First-principles data

AsLiO4Zn in I-4; r2SCAN+rVV10; formation energy per atom -1.76 eV per atom
iron pyroborate in P-1; HSE06; formation energy per atom -2.12 eV per atom
B6Ba6O18SrZr in R-3; r2SCAN; formation energy per atom -3.10 eV per atom
Si3Ti2 in Pmmn; r2SCAN; formation energy per atom -0.64 eV per atom
NbTi5 in Cm; r2SCAN; formation energy per atom 0.05 eV per atom
CeNi4Al in Cmmm; r2SCAN; formation energy per atom -0.46 eV per atom
enargite-type copper selenophosphate; r2SCAN; formation energy per atom -0.21 eV per atom
Al2OSc6 in Fm-3m; r2SCAN; formation energy per atom -0.96 eV per atom
SbSeY2 in Pmmn; r2SCAN; formation energy per atom -1.71 eV per atom
Ba2GeSe4 in Pnma; r2SCAN+rVV10; formation energy per atom -1.57 eV per atom
Nb16V15O76(AsO4) in Cm; r2SCAN; formation energy per atom -2.68 eV per atom
WZnAl2 in P4/nmm; PBEsol; formation energy per atom -0.10 eV per atom
Sr7PbMn4Sb4O24 in I-4; r2SCAN; formation energy per atom -2.37 eV per atom
AuO32Sn8W7 in P1; r2SCAN; formation energy per atom -1.84 eV per atom
Ba24GeNb15O64 in R3m; r2SCAN; formation energy per atom -3.10 eV per atom
La3Si2 in P4/mbm; r2SCAN; formation energy per atom -0.70 eV per atom